Simulation summary

compound & symmetry & method & result \\
\hline
HfCuTlTe$_{2}$Se & Cmcm & r²SCAN+rVV10 & formation energy -0.75 eV per atom \\
Ni$_{2}$ThB$_{2}$C & I4/mmm & DFT (r2SCAN) & shear modulus 72.0 GPa; Young's modulus 193 GPa; Poisson ratio 0.34; density 9.26 g/cm³; hydrostatic bulk modulus 199 GPa; universal anisotropy index 0.62 \\
Ni$_{12}$Co$_{5}$Y$_{2}$ & R-3m & DFT (r2SCAN) & states at the Fermi level per eV per atom of its element (Y 4d) 0.31; states at the Fermi level per eV per atom of its element (Co 3d) 0.82; states at the Fermi level per eV per atom of its element (Ni 3d) 0.81 \\
Ag$_{2}$PoI$_{4}$ & I4/m & r²SCAN+rVV10 & energy above hull 15 meV/atom; cohesive energy 2.31 eV/atom; density 6.21 g/cm³; formation energy with spin-orbit coupling -0.235 eV/atom \\
Na$_{3}$InP$_{2}$O$_{8}$ & P2$_{1}$/c & r²SCAN+SOC & valence spin splitting 0.00 meV; valence spin splitting coefficient α 0.00 eV Å; conduction spin splitting 0.00 meV; conduction spin splitting coefficient α 0.00 eV Å \\
Li$_{2}$CdC$_{2}$O$_{6}$ & R-3 & r²SCAN+rVV10 & electron density of states mass 0.63 m_e; effective density of conduction states at 300 K 1.2e+19 per cm³; distance to the next conduction band 1.55 eV; hole mass 2.8 m_e; hole density of states mass 10 m_e; effective density of valence states at 300 K 8.2e+20 per cm³ \\
LaTiSi & P4/nmm & DFT (r2SCAN) & quadrupole coupling size (Ti) 2.76 MHz; highest NQR line (Ti) 0.536 MHz; field gradient Vzz (Si) 1.18 ×10²¹ V/m²; field gradient's asymmetry (Si) 0.13 \\
Ag$_{2}$LaBr$_{5}$ & C2/c & r²SCAN+rVV10 & mean Bader basin volume (Ag) 20.5 Å³; mean Bader basin volume (La) 21.7 Å³; mean Bader basin volume (Br) 35.9 Å³ \\